DFT results

clean TiN(100) surface, ordered monolayer of the sulfonic acid C18H38O3S (R-SO3H → RSO3* + ½ H2, R = octadecyl), 4.48 molecules/nm², 2 per cell | optB88-vdW on rev-vdW-DF2 geometries (remark: this kind of calculation missed its lab check; such changes were mostly too negative; noisy by about 0.05 eV) | change in work function on coating: 0.75 eV
initially clean Al(111) with 7.3 Cl atoms added per nm², recoil ejection of Cl from the surface, 6.661 eV Cl recoil perpendicular to and away from the surface, outermost site, 1 Cl–Al surface bond, cell area 0.83 nm², 0 K, one run | r2SCAN molecular dynamics | kinetic energy of the Cl along the normal (at 9.02 fs): 5.54 eV | kinetic energy of the Cl along the normal (at 19.54 fs): 3.98 eV | kinetic energy of the Cl along the normal (at 32.09 fs): 2.72 eV | kinetic energy of the Cl along the normal (at 44.57 fs): 1.99 eV | kinetic energy of the Cl along the normal (at 62.09 fs): 1.48 eV | kinetic energy of the Cl along the normal (at 78.56 fs): 1.23 eV
bare Si(100), with buckled dimers (p(2×2)), C atom (in C8H21N2Si; bonded to 3 H and C; one of 6 alike) of reacted SiH2(NHtBu)2 (split into C8H21N2Si (on Si) and H (on Si)), coverage 0.42 per nm² | r2SCAN ΔSCF on r2SCAN+rVV10 geometries (remark: not checked against measurements; other products may be lower) | core-level C 1s binding-energy shift (relative to C bonded to 3 H and C in gaseous SiH2(NHtBu)2): -0.18 eV | initial-state part of the C 1s shift (relative to C bonded to 3 H and C in gaseous SiH2(NHtBu)2): 1.32 eV | final-state (screening) part of the C 1s shift (relative to C bonded to 3 H and C in gaseous SiH2(NHtBu)2): -1.50 eV
nitrogen substituting for oxygen near the interface of amorphous Al2O3 on amorphous InGaZn4O7, mixed Al/Zn coordination (2 Al, 2 Zn), 0.0 Å inside a-Al2O3 from interface 1 | HISS (remark: one site in one model; includes a wider rearrangement of the stack; not converged with the cell's size; the same calculation in HSE06 missed its lab check) | effective correlation energy U (charge +2): 1.13 eV | effective correlation energy U (charge +1): -0.07 eV
entrance-channel complex of the gas-phase CoH(PF3)3 + CH3CH2I → CoH(C2H5)I(PF3)3 oxidative addition, calculated as a singlet | ωB97M-V//ωB97X-D3(BJ) (remark: not checked against measurements) | enthalpy at 298 K relative to the separated reactants: -102.1 kJ/mol
fluorite calcium fluoride, V_F-O_F pair, energetically preferred configuration in each charge state | DD-r2SCAN (remark: not checked against measurements) | lowest principal value of the elastic dipole (positive if it expands the crystal) (charge 0): -0.2 eV | middle principal value of the elastic dipole (positive if it expands the crystal) (charge 0): 1.2 eV | highest principal value of the elastic dipole (positive if it expands the crystal) (charge 0): 1.4 eV
the first transition state in the aqueous oxidation of the Si-Ge bond of SiH2(GeH3)-GeH3 (a cluster model of SiGe) by HO2⁻, 1 further explicit water, etchant at 1 mol/L, multistep oxidation; at this point: Si-O forms | B3LYP-D4/C-PCM | Si-Ge distance (bond to the leaving group): 2.384 Å | magnitude of the imaginary frequency: 66 cm-1 | Si-O distance (forming bond): 2.536 Å | angle between the forming bond and the bond to the leaving group: 76 degrees
(101) α-cristobalite SiO2 bearing 4.9 OCH3 groups per nm², etch step (*O)3Si(OCH3) + HCl(g) → (*O)3SiCl + CH3OH(g) (HCl replacing OCH3), 1.63 nm² surface cell | HSE06-D3(BJ)//r2SCAN+rVV10 (remark: not checked against measurements) | adsorption energy before reaction (negative if bound): -0.33 eV | reaction energy (from the separated reactants to the separated products): 0.25 eV | reaction energy (from the separated reactants to the separated products, at the best site found): 0.16 eV | reaction energy (from the separated reactants to the adsorbed products, before desorption): -0.11 eV | desorption energy of the gaseous product: 0.35 eV
germanium in Fd-3m, ordered alloy with Be substituting for 1 of 16 Ge atoms, neutral Ge15Be supercell, space group F-43m, (111)[11-2] shear, all other stress components relaxed | DFT-r2SCAN | strain normal to the plane (at 21% shear strain): -0.3 % | strain normal to the plane (at 24.5% shear strain): -0.2 % | strain normal to the plane (at 28% shear strain): -0.1 % | strain normal to the plane (at 31.5% shear strain): -0.3 % | strain normal to the plane (at 35% shear strain): -0.4 % | strain normal to the plane (at 38.5% shear strain): -0.5 %
individual Pd adatom at the Ag(111) B-step with triangular microfacets | transition-state theory on PBEsol with r2SCAN+rVV10's prefactor (remark: the same calculation in r2SCAN+rVV10 missed its lab check on barriers; the prefactor is assumed, and may be tenfold off; only a scale, as the barrier is under 3 kT) | rate per path of descending the step by exchange (25 °C): 1.1e+11 s⁻¹ | rate per path of descending the step by exchange (100 °C): 1.9e+11 s⁻¹ | rate per path of descending the step by exchange (250 °C): 3.7e+11 s⁻¹ | rate per path of descending the step by exchange (400 °C): 5.3e+11 s⁻¹
second intermediate in the aqueous cleavage of the Si-O bond of Si(C6H5)(OH)2-OSiH3 (a cluster model of a low-k film or a silane's monolayer) by H3PO4, 3 further explicit waters, etchant at 1 mol/L, associative path; at this point: adduct | B3LYP-D4/C-PCM | Si-O distance (bond to the leaving group): 1.959 Å
one Ag adatom on strained Cu(100) (εxx = εyy = +3%) | r2SCAN+rVV10 | energy change on exchange with a surface atom: 0.268 eV